Simulation summary

GdAg3Te3 [R-3]; r2SCAN+rVV10; average Bader volume of Ag 21.6 Å³; average Bader volume of Gd 18.7 Å³; average Bader volume of Te 35.7 Å³
Ti4Mn [I4/m]; r2SCAN meta-GGA; average interband ε₂ between 800 and 2500 nm 36
intermetallic HfTa5W6 [Immm, #71]; r2SCAN meta-GGA; ωp 6.75 eV; rms band velocity at the Fermi level 5.86 ×10⁵ m/s; bulk resistivity × electron mean free path 6.94 ×10⁻¹⁶ Ω m²; ωp,min 6.27 eV; maximum plasma frequency 7.54 eV; ρ × λ (best axis) 5.65 ×10⁻¹⁶ Ω m²
InNb4C2P [P-6m2, #187]; r2SCAN meta-GGA; average interband ε₂ between 800 and 2500 nm 26
Na5Ca2AlP4O16 [Cc, #9]; r2SCAN shifted to the HSE06 gap; long-wavelength limit of the optical refractive index n∞ 1.56; ε∞ 2.43; refractive index at 589 nm 1.57; long-wavelength birefringence 0.005; birefringence at 589 nm 0.005; Abbe number (νd) 77
ordered Ba0.5Sr0.5GaGe [P6_3/mmc, #194]; r2SCAN meta-GGA; position of the reflectivity dip 470 nm; reflectance R(λ_dip) 37 %
TiMnGaC [P-3m1]; r2SCAN meta-GGA; ΔHf -0.50 eV atom⁻¹
NbKRb2OF5 [I4mm, #107]; r2SCAN meta-GGA; dNN(Nb–O) 1.78 angstrom; dNN(Nb–F) 2.07 angstrom; dNN(K–F) 2.51 angstrom; dNN(Rb–F) 3.03 angstrom
Cs2TlRhBr6 (cesium thallium rhodium bromide) [Fm-3m, #225]; r2SCAN+rVV10; energy above the hull (EAH) 13 meV per atom; atomisation energy per atom 3.12 eV atom⁻¹; density 5.17 g/cm³; DFT+SOC formation energy -1.243 eV atom⁻¹
HfCo2Zn [Fm-3m]; r2SCAN + spin-orbit coupling; magnetic anisotropy constant K 2.41 MJ/m³; magnetocrystalline anisotropy energy 0.41 meV per magnetic atom
intermetallic MgCu2Au6 [C2/m, #12]; r2SCAN meta-GGA; ΔHf -0.17 eV atom⁻¹
CePuCl6 [P-6]; r2SCAN+U; average Bader volume of Ce 18.9 Å³; average Bader volume of Pu 19.3 Å³; average Bader volume of Cl 27.0 Å³
WNiDyNaO6 [P2_1, #4]; r2SCAN+U; electron effective mass along b 4.1 m_e; electron effective mass at 20° from [101] 42 m_e
intermetallic Fe2Ni2Cu [C2/m, #12]; r2SCAN meta-GGA; absorptive part of the interband relative permittivity at 0.5 eV 53; absorptive part of the interband relative permittivity at 0.75 eV 29; absorptive part of the interband relative permittivity at 1 eV 24; absorptive part of the interband relative permittivity at 1.25 eV 20; absorptive part of the interband relative permittivity at 1.5 eV 21; absorptive part of the interband relative permittivity at 2 eV 21
intermetallic Ni6Zn5Al [P2/m, #10]; r2SCAN meta-GGA; 11 component of the elastic stiffness tensor in Voigt notation 310 GPa; 12 component of the elastic stiffness tensor in Voigt notation 129 GPa; 13 component of the elastic stiffness tensor in Voigt notation 73.5 GPa; 22 component of the elastic stiffness tensor in Voigt notation 268 GPa; 23 component of the elastic stiffness tensor in Voigt notation 118 GPa; 33 component of the elastic stiffness tensor in Voigt notation 321 GPa
intermetallic Hf2V3Co [R-3m, #166]; r2SCAN meta-GGA; ΔHf -0.15 eV atom⁻¹